Simulation summary

| compound | system | method | remark | result |
|---|---|---|---|---|
| Si(111) surface with each topmost Si atom bonded to one F atom | etch step (*Si)3SiF + HCl(g) → (*Si)2SiClF + *SiH (HCl breaking the Si-Si back bond), 1.15 nm² slab model | r2SCAN+rVV10 | this method missed its lab check on barriers | reaction barrier measured from the adsorbed initial state 1.76 eV; TS energy relative to isolated reactants 1.65 eV; reverse activation barrier 1.82 eV; Ea,overall (largest value of later-state energy minus earlier-state energy) 1.76 eV |
| amorphous SiO2 with a surface OH concentration of 4.1 per nm² | reaction O-H* + (O)2Al(OiPr)* → (O)3Al* + iPrOH (later ligand exchange; following O-H* + AlMe2(OiPr) → O-AlMe(OiPr)* + CH4 and then O-H* + O-AlMe(OiPr)* → (O)2Al(OiPr)* + CH4; the grafted Al is bonded to two O, one OH and one Si of the surface), lateral cell area of 1.45 nm² | r2SCAN+rVV10 | this method missed its lab check on barriers; one patch of a glass that a learned potential made | energy barrier 0.45 eV; reverse activation barrier measured from the adsorbed final state 0.28 eV; overall energy barrier including desorption (largest rise from any state to a later one) 2.49 eV |
| clean Cu(111) surface | reaction C5H9O2* + H2O → tBuCOOH + OH* at a full inhibitor layer of pivalic acid (bound by tBuCOOH → C5H9O2* + ½ H2; 3.4 per nm²), slab cell with a surface area of 1.48 nm² | rev-vdW-DF2//r2SCAN+rVV10 | r2SCAN+rVV10 missed its lab check on layers' densities and losses; a higher saddle may lie on the way | energy barrier with respect to the adsorbed state 0.76 eV; ETS relative to the separated reactants -0.22 eV |
| NH2/NH-terminated amorphous Si3N4 (4.3 NH2/nm², 4.3 NH/nm²) | reaction NH2* + OctSH → C8H17S* + NH3 (OctSH = 1-octanethiol), slab cell with a surface area of 2.33 nm² | optB88-vdW//r2SCAN+rVV10 | r2SCAN+rVV10 missed its lab check on barriers; its edge-sharing tetrahedra may be unusually reactive; one patch of a glass that a learned potential made; the slab has a lower form | energy barrier with respect to the adsorbed state 1.08 eV; ETS relative to the separated reactants -0.15 eV |
| glassy Al2O3 | reaction Al-O + H2S → Al-SH + H-O of one molecule with one Al-O bond, for the bond with the lowest-lying transition state identified | PBE0-D3(BJ) on r2SCAN+rVV10 geometries | barely checked against measurements; a learned potential made the glass; probably about 0.2 eV too low, to judge by coupled cluster on molecules; the search is unsure in glasses with a metal; the molecule may have easier ways to react; the attacked bond doesn't fully break; a higher saddle may lie on the way | activation energy relative to the molecule's lowest-energy state next to the bond 0.31 eV |
| otherwise H-covered Si(001) with a (2×1) reconstruction | reaction I* + H* → HI(g) (recombinative desorption) at neighbouring atoms of two dimers in one row (Ge-I and Ge-H), lateral cell area of 2.36 nm² | RPBE//r2SCAN+rVV10 | r2SCAN+rVV10 missed its lab check on barriers; no saddle was found | energy barrier 2.14 eV |
| α-AlF3(01-12), five-coordinated site | ligand transfer F* + GeCl4 → Cl* + GeFCl3, which hands Cl to a top Al atom (originally bonded to 5 F), A = 1.92 nm² per surface cell | rev-vdW-DF2//r2SCAN+rVV10 | r2SCAN+rVV10 missed its lab check on barriers; a lower path may exist | reaction barrier with respect to the adsorbed reactant 0.48 eV; transition state energy with respect to the separated reactants -0.06 eV; reverse reaction barrier with the products still adsorbed 0.04 eV |
| adsorbate-free amorphous HfO2 | reaction Hf(NMe2)4 → Hf(NMe2)3* + NMe2* (Hf(NMe2)4 = tetrakis(dimethylamido)hafnium), slab cell with a surface area of 1.19 nm² | HSE06-D3(BJ)//r2SCAN+rVV10 | r2SCAN+rVV10 missed its lab check on barriers; one patch of a glass that a learned potential made; other bonds change too; the adsorbed molecule has a nearly broken bond | energy barrier with respect to the adsorbed state 0.40 eV |
| clean Mo(110) surface | reaction Mo(PhEt)2 → Mo(PhEt)* + PhEt* (Mo(PhEt)2 = bis(ethylbenzene)molybdenum) at a full inhibitor layer of 3-hexyne (bound by hexyne → C6H9* + ½ H2; 3.3 per nm²), slab cell with a surface area of 1.54 nm² | rev-vdW-DF2//r2SCAN+rVV10 | not checked against measurements; a surface atom is drawn up, over an unknown barrier; from a constrained structure, not a true saddle; its electronic state is in doubt; the inhibitors move aside, over an unknown barrier | energy barrier with respect to the adsorbed state 8.84 eV |
| bare (100) face of TiN | reaction Ru(tmm)(CO)3 → Ru(tmm)(CO)2* + CO* (Ru(tmm)(CO)3 = tricarbonyl(trimethylenemethane)ruthenium) at a full inhibitor layer of CF3COOH (bound by CF3COOH → C2O2F3* + ½ H2; 5.6 per nm²), slab cell with a surface area of 1.78 nm² | rev-vdW-DF2//r2SCAN+rVV10 | not checked against measurements; from a constrained structure, not a true saddle; its electronic state is in doubt | energy barrier with respect to the adsorbed state 6.16 eV |
| OH-terminated amorphous Ta2O5 (4.7 OH nm⁻²) | reaction C6H6N* + H2 → aniline + H* at a full inhibitor layer of aniline (bound by aniline + OH* → C6H6N* + H2O; 3.9 per nm²), slab cell with a surface area of 1.27 nm² | r2SCAN+rVV10 | this method missed its lab check on layers' densities and losses; one patch of a glass that a learned potential made; the slab has a lower form | energy barrier with respect to the adsorbed state 1.24 eV; ETS relative to the separated reactants 1.16 eV; adsorbed-product state energy with respect to the isolated reactants 0.77 eV; reaction energy from the separated reactants to the separated products 1.53 eV; by-product desorption energy 0.77 eV |
| clean Pt(111) surface | etch step CH3Cl(g) → CH3 (on 1 Pt) + Cl (on 3 Pt) (CH3Cl breaking its C-Cl bond), A = 1.07 nm² per surface cell | RPBE//r2SCAN+rVV10 | not checked against measurements; its electronic state is in doubt | reaction barrier with respect to the adsorbed reactant 1.44 eV; transition state energy with respect to the separated reactants 1.65 eV; reverse activation barrier, Ea,rev 1.85 eV; overall barrier height, max(Ej − Ei) for state j after state i 1.65 eV |